Simulation summary

[r²SCAN+rVV10 and r²SCAN] NiAs-type MgTe (space group P63/mmc): strongest Raman line = 95 cm-1, strongest Raman line percent of area = 100, strongest Raman line efficiency = 52 ×10⁻⁹ per cm per sr, total Raman efficiency = 52 ×10⁻⁹ per cm per sr, mean electronic permittivity = 7.60
[r²SCAN+rVV10] BaMn2Sb2 (space group I4/mmm, tetragonal): rms displacement at 298 K (Ba, c) = 0.139 Å, rms displacement at 298 K (Ba, perpendicular to c) = 0.115 Å, rms displacement at 298 K (Mn, c) = 0.117 Å, rms displacement at 298 K (Mn, perpendicular to c) = 0.107 Å, rms displacement at 298 K (Sb, c) = 0.104 Å, rms displacement at 298 K (Sb, perpendicular to c) = 0.104 Å
[r2SCAN] BaTa2N4 (space group Cc, monoclinic): strongest Raman line = 679 cm-1, strongest Raman line percent of area = 12, strongest Raman line efficiency = 150 ×10⁻⁹ per cm per sr, total Raman efficiency = 1300 ×10⁻⁹ per cm per sr, mean electronic permittivity = 5.19
[r2SCAN] ThCu2P2 (space group P-3m1, trigonal): energy above hull = 27 meV/atom, cohesive energy = 4.98 eV/atom, density = 7.74 g/cm³, formation energy with spin-orbit coupling = -0.874 eV/atom
[r²SCAN+rVV10] MnHfSe4 (space group P2/m, monoclinic), temperature: 300 K: lattice thermal conductivity within one 100 nm grain (a) = 3.0 W/(m K), lattice thermal conductivity within one 100 nm grain (b) = 5.9 W/(m K), lattice thermal conductivity within one 100 nm grain (c) = 0.59 W/(m K)
[r2SCAN] Zn2P2S7 (space group C2), at 300 K: cubic forces at classical thermal displacements percent of harmonic = 16, four phonon percent of heat carrying phonons scattering = 10, tunnelling percent of conductivity = 2
[r2SCAN] Mg2AlCr3S8 (space group R-3m, rhombohedral), temperature: 300 K: lattice thermal conductivity within one 100 nm grain (a) = 8.5 W/(m K), lattice thermal conductivity within one 100 nm grain (b) = 8.5 W/(m K), lattice thermal conductivity within one 100 nm grain (c) = 7.6 W/(m K)
[r2SCAN] RbScS2 (space group R-3m, rhombohedral): electron Frohlich coupling = 1.93, electron polaron binding = 79 meV, electron polaron mass = 1.1 m_e, hole Frohlich coupling = 1.94, hole polaron binding = 78 meV, hole polaron mass = 1.1 m_e